Calculated properties

| Crystal | Space group | Case | Functional | Remark | Formation energy (E$_{F}$ = E$_{g}$/2) [eV] |
|---|---|---|---|---|---|
| Ba$_{2}$O$_{16}$Zr$_{7}$ | R$\bar{3}$ | Zr self-interstitial, growth conditions giving the lowest defect formation energy | r2SCAN with HSE06 band edges | further charges may be stable | -1.56 |